[r²SCAN+D3(BJ)] 1T-TaS2 in P-3m1, Zr substituting for Ta, 25% Zr: unit-cell parameter a = 3.431 angstrom, lattice constant c = 5.914 angstrom, avg. dopant–NN distance (6 neighbors) = 2.538 angstrom, volume change per atom = 4.042 %
[r2SCAN] AgGaTe2 in I-42d, Al substituting for Ag, 1 in 8: unit-cell parameter a = 6.390 angstrom, lattice constant c = 12.20 angstrom, avg. dopant–NN distance (4 neighbors) = 2.663 angstrom, volume change per atom = 1.425 %
[r2SCAN] Ga4NAs3 in Pm, monoclinic, Si(N) defect, 1-in-4 replacement: unit-cell parameter a = 6.349 angstrom, b = 3.802 angstrom, lattice constant c = 6.674 angstrom, avg. dopant–NN distance (4 neighbors) = 2.392 angstrom, volume change per atom = 3.338 %
[r2SCAN] Tl2Sn2S3 in C2/c: unit-cell parameter a = 14.48 angstrom, b = 8.115 angstrom, lattice constant c = 7.112 angstrom
[PBEsol] Pb7S4Se3 in P1, triclinic, I(Se) defect (site 2 of 3), 1-in-6 replacement: unit-cell parameter a = 4.280 angstrom, b = 4.280 angstrom, lattice constant c = 21.22 angstrom, avg. dopant–NN distance (6 neighbors) = 3.144 angstrom, volume change per atom = 2.136 %
[r2SCAN] trigonal LiNbO3, Al(Li) defect, 1-in-8 replacement: unit-cell parameter a = 5.117 angstrom, lattice constant c = 13.94 angstrom, avg. dopant–NN distance (6 neighbors) = 1.926 angstrom, volume change per atom = -0.393 %
[r2SCAN] NbFe8Al3 in P3m1, trigonal: unit-cell parameter a = 4.801 angstrom, lattice constant c = 7.769 angstrom
[r2SCAN] GeSi3 in Pm, monoclinic, Bi(Ge) defect (next to 3 Ge and 1 Si), 1-in-8 replacement: unit-cell parameter a = 6.763 angstrom, b = 3.900 angstrom, lattice constant c = 12.86 angstrom, avg. dopant–NN distance (4 neighbors) = 2.655 angstrom, volume change per atom = 2.152 %
[r2SCAN] RuB2 in Pmmn, orthorhombic, Ga(B) defect, 12.5% Ga-doped: unit-cell parameter a = 2.959 angstrom, b = 4.813 angstrom, lattice constant c = 4.141 angstrom, volume change per atom = 9.459 %
[r2SCAN] TiMoCo6 in Pmm2 (remark: doubtful): unit-cell parameter a = 4.153 angstrom, b = 4.919 angstrom, lattice constant c = 4.592 angstrom, theoretical density = 8.805 g/cm^3, mean NN distance = 2.425 angstrom, avg. distance from Mo to its 12 NNs = 2.577 angstrom
[r2SCAN] Pt5P2 in C2/c, monoclinic, Ni(Pt) defect (site 3 of 3), 10% Ni-doped: unit-cell parameter a = 10.80 angstrom, b = 5.394 angstrom, lattice constant c = 7.376 angstrom, avg. dopant–NN distance (10 neighbors) = 2.670 angstrom, volume change per atom = -2.130 %
[r2SCAN] Pb3SnSe4 in Pmn2_1, orthorhombic: unit-cell parameter a = 12.29 angstrom, b = 6.166 angstrom, lattice constant c = 6.209 angstrom
[r2SCAN] LaPt2Zn2 in P2/m, monoclinic, Ag(Zn) defect, 1-in-12 replacement: unit-cell parameter a = 4.195 angstrom, b = 4.121 angstrom, lattice constant c = 5.697 angstrom, avg. dopant–NN distance (4 neighbors) = 2.741 angstrom, volume change per atom = 0.546 %
[r2SCAN] TiMn2Ge in Fm-3m, cubic (remark: doubtful): unit-cell parameter a = 6.070 angstrom
[r2SCAN] VRh3Ga2 in P4/mmm, tetragonal, Zn(Ga) defect, 1-in-8 replacement: unit-cell parameter a = 2.857 angstrom, lattice constant c = 9.900 angstrom, avg. dopant–NN distance (12 neighbors) = 2.687 angstrom, volume change per atom = -0.170 %
[r2SCAN] Ag3Cu4 in I4/mmm: unit-cell parameter a = 2.843 angstrom, lattice constant c = 24.20 angstrom
[r2SCAN] V5B2Ge in Fmmm, orthorhombic, Ga(Ge) defect, 1-in-4 replacement: unit-cell parameter a = 8.187 angstrom, b = 8.189 angstrom, lattice constant c = 10.83 angstrom, avg. dopant–NN distance (10 neighbors) = 2.538 angstrom, volume change per atom = 0.239 %
[r2SCAN] Zr3TaSi2 in Fmm2, orthorhombic: unit-cell parameter a = 5.237 angstrom, b = 9.053 angstrom, lattice constant c = 9.293 angstrom, theoretical density = 7.701 g/cm^3, mean NN distance = 2.714 angstrom, shortest interatomic distance = 2.618 angstrom
[r²SCAN+D3(BJ)] Ta2Pt2Se5Te3 in P3m1, P substituting for Se (site 5 of 5), 1 in 20: unit-cell parameter a = 3.685 angstrom, lattice constant c = 24.25 angstrom, avg. dopant–NN distance (3 neighbors) = 2.384 angstrom, volume change per atom = -1.006 %
[r2SCAN] SiGe in Imm2, orthorhombic, S(Ge) defect (next to 4 Si), 1-in-16 replacement: unit-cell parameter a = 7.855 angstrom, b = 7.858 angstrom, lattice constant c = 11.02 angstrom, avg. dopant–NN distance (4 neighbors) = 2.460 angstrom, volume change per atom = -0.355 %
[r2SCAN] TiIr2Cu in P4/mmm, Pd substituting for Cu, 1 in 8: unit-cell parameter a = 3.910 angstrom, lattice constant c = 3.606 angstrom, avg. dopant–NN distance (12 neighbors) = 2.715 angstrom, volume change per atom = 0.676 %
[r²SCAN+D3(BJ)] Ga5Al3Te3Se5 in P3m1, Si substituting for Ga (site 4 of 5), 1 in 15: unit-cell parameter a = 3.881 angstrom, lattice constant c = 32.93 angstrom, avg. dopant–NN distance (4 neighbors) = 2.377 angstrom, volume change per atom = -0.278 %
[PBEsol] Co5Pd2Ni in R3m, rhombohedral, Cu(Co) defect (site 4 of 5), 20% Cu-doped: unit-cell parameter a = 2.563 angstrom, lattice constant c = 49.62 angstrom, avg. dopant–NN distance (12 neighbors) = 2.534 angstrom, volume change per atom = 1.052 %
[PBEsol] rutile MnO2: unit-cell parameter a = 4.371 angstrom, lattice constant c = 2.829 angstrom [experiment: a = 4.41, c = 2.88 Å (rutile type, X-ray diffraction)]